Calculated properties

Hf2NbGeO8 (Cmmm) | MACE-MPA-0 (machine-learned potential) | lowest optical-branch frequency at the BZ center (negative for an imaginary mode) 68.04 1/cm
rhombohedral Zn3Hg2STe4 (R3m) | Stillinger-Weber (force field) | lowest optical-branch frequency at the BZ center (negative for an imaginary mode) 26.64 1/cm
monoclinic BaSrPt2Zn3 (Cm) | PET-OMat-S (machine-learned potential) | lowest optical-branch frequency at the BZ center (negative for an imaginary mode) 50.88 1/cm
monoclinic C8H7Cl4N2O2 (P21/m), at 1.5 GPa | rVV10 | lowest optical-branch frequency at the BZ center (negative for an imaginary mode) 38.61 1/cm